* TiRuRhAl (F-43m), (110) surface, 8.5 Å film: r2SCAN+rVV10 work function 4.55 eV
* PdNi2B (Cmcm), (001) surface, 13.3 Å film: HSE03 work function 4.13 eV
* AgAu2PdCa4 (R-3m), (11-20)-oriented surface, 7.6 Å film: r2SCAN meta-GGA work function 2.91 eV
* CaSr3Ba3 (P63/m), (0001)-oriented surface, 10.3 Å film: HSE06 hybrid DFT work function 2.45 eV
* VNbC (C2/m), (010)-oriented surface, 9.0 Å film: HSE06 hybrid DFT work function 3.27 eV
* Ti5Mo (P-1), (001) surface, 13.2 Å film: r2SCAN meta-GGA work function 4.29 eV
* NiAs-type cobalt(II) sulfide, (10-10)-oriented surface, 5.7 Å film: r2SCAN meta-GGA work function 5.37 eV; vs expt.: CoS (P63/mmc): work function = 4.21 eV (powder, UPS)
* SrTiSb2 (R-3m), (11-20) surface, 6.2 Å film: r2SCAN meta-GGA work function 3.48 eV
* Mn3Cr2V4 (P-3m1), (10-11)-oriented surface, 12.6 Å film: SOGGA work function 3.87 eV
* Sc3PtGa5 (P-62m), (10-10) surface, 11.4 Å film: HSEsol work function 3.88 eV
* Ag2Zn3Ga2 (C2/m), (100) surface, 13.0 Å film: r2SCAN meta-GGA work function 4.34 eV
* W5Ta4 (P-3m1), (10-10)-oriented surface, 11.7 Å film: DFT (PBEsol) work function 4.20 eV
* Ga4Rh (P-421c), (001)-oriented surface, 6.5 Å film: SCAN work function 4.53 eV
* RhIr3 (Pm-3m), (111)-oriented surface, 4.4 Å film: HSE06 hybrid DFT work function 5.50 eV
* In3CoSc3Ge2 (P-62m), (10-10)-oriented surface, 12.1 Å film: DFT (PBEsol) work function 3.71 eV
* NiHfGe (F-43m), (110)-oriented surface, 10.2 Å film: r2SCAN+rVV10 work function 4.24 eV